First-principles data

monoclinic AgBS2(0 0 1) surface (P2_1), slab thickness = 14.2 Å | PBEsol | surface formation energy 0.3 J/m^2
BaAuAl2Ge (I4mm), (100) surface, 13.3 Å film | r2SCAN | surface formation energy 0.9 J/m^2
monoclinic Ti2CoIn(1 0 0) surface (C2/m), slab thickness = 12.3 Å | PET-OMat-S (machine-learned potential) | surface formation energy 1.5 J/m^2
cubic Rb2ReCl6(1 1 1) surface (Fm-3m), slab thickness = 5.7 Å | PBEsol (remark: not the ground state) | surface formation energy 0.1 J/m^2
tetragonal In2AlPSb2(1 0 0) surface (I-4m2), slab thickness = 4.4 Å | LDA (remark: doubtful: it includes the strain energy of another functional's geometry) | surface formation energy 0.5 J/m^2
tetragonal CsAuC2(1 1 0) surface (P4/mmm), slab thickness = 6.7 Å | r²SCAN+rVV10+SOC | surface formation energy 0.2 J/m^2
orthorhombic GeSiCSn(0 1 0) surface (Pmm2), slab thickness = 5.6 Å | r²SCAN+D3(BJ) | surface formation energy 1.4 J/m^2
tetragonal Ta2WTiC4(1 0 0) surface (I-4m2), slab thickness = 6.6 Å | PET-MAD-S 1.6 (machine-learned potential) | surface formation energy 1.4 J/m^2
BeHg3S4 (I-42m), (100) surface, 11.2 Å film | r2SCAN | surface formation energy 0.5 J/m^2
hexagonal Mg3Y3CuZn2(10-10) surface (P-62m), slab thickness = 12.8 Å | PBEsol | surface formation energy 1.3 J/m^2
tetragonal Al2BP2As(1 0 0) surface (I-4m2), slab thickness = 5.5 Å | PET-MAD-S 1.6+D3(BJ) (machine-learned potential) | surface formation energy 1.1 J/m^2
tetragonal CoNiCu3(1 1 0) surface (I4mm), slab thickness = 5.3 Å | HSE06 (remark: doubtful: it includes the strain energy of another functional's geometry) | surface formation energy 1.4 J/m^2
rhombohedral InAlAsSb(11-20) surface (R3m), slab thickness = 8.6 Å | r²SCAN+SOC (remark: doubtful: it includes the strain energy of another functional's geometry) | surface formation energy 0.5 J/m^2
FeCoNi2 (P-3m1), (10-10) surface, 4.3 Å film | SevenNet-0 (machine-learned potential) | surface formation energy 2.0 J/m^2
tetragonal LaAuO(1 0 1) surface (P4/nmm), slab thickness = 3.5 Å | PBEsol | surface formation energy 0.7 J/m^2
LiAuH2 (R-3m), (10-10) surface, 9.1 Å film | PET-OMat-S (machine-learned potential) | surface formation energy 0.4 J/m^2
tetragonal Co2Pd2Ni(1 1 0) surface (I4mm), slab thickness = 7.4 Å | r2SCAN | surface formation energy 1.9 J/m^2
monoclinic CsRbSb2S4(1 0 0) surface (C2), slab thickness = 7.9 Å | r2SCAN | surface formation energy 0.1 J/m^2
orthorhombic NbPdSi(0 1 0) surface (Pnma), slab thickness = 7.5 Å | HSE12s (remark: doubtful: it includes the strain energy of another functional's geometry) | surface formation energy 2.5 J/m^2
tetragonal ZrTa2Nb3(1 1 0) surface (P4/mmm), slab thickness = 9.3 Å | PET-OMAD-S (machine-learned potential) | surface formation energy 2.0 J/m^2
tetragonal Pb4GeTe5(1 0 0) surface (I4), slab thickness = 15.0 Å | vdW-DF2 (remark: doubtful: it includes the strain energy of another functional's geometry) | surface formation energy 0.2 J/m^2
FeSi-type PdGa(0 0 1) surface, slab thickness = 7.3 Å | N12 (remark: doubtful: it includes the strain energy of another functional's geometry) | surface formation energy 1.2 J/m^2
tetragonal NbW4Mo5(1 0 1) surface (P4/mmm), slab thickness = 9.3 Å | HSEsol (remark: doubtful: it includes the strain energy of another functional's geometry) | surface formation energy 4.1 J/m^2
orthorhombic tellurium (Te) (P2_12_12_1), (0 1 0) surface, slab thickness = 12.7 Å | PBEsol | surface formation energy 0.2 J/m^2